We ran the study of adsorption in the RPA (on RPBE's orbitals and structures) on the (0001) surface of Zn2Ti4N3 in P-3m1 (sites: 2) and found that its RPA energy of atop CO relative to its most stable non-atop site is -0.31 eV.